a-HfO2 with a surface OH coverage of 6.7 per nm², reaction C6H4N3* + H2O → benzotriazole + OH* at a full inhibitor layer of benzotriazole (bound by benzotriazole + OH* → C6H4N3* + H2O; 4.2 per nm²), 1.19 nm² slab cell, gas phase at 10 Pa | transition-state theory on ωB97M-V//r2SCAN+rVV10 (remark: r2SCAN+rVV10 missed its lab check on layers' densities and losses; one patch of a glass that a learned potential made) | E_a(from adsorbed state, 250 °C) in the Arrhenius rate law 0.35 eV | log10[k(250 °C)/s⁻¹] for the adsorbed precursor state reacting 9.0 | log10 of the rate constant of the reverse reaction in s⁻¹ at 250 °C 12.5 | Arrhenius activation energy of the gaseous product's desorption step, 250 °C 0.96 eV | log10 of the desorption rate constant of the gaseous product in s⁻¹ at 250 °C 9.4 | log10 of the reaction probability at 250 °C -1.3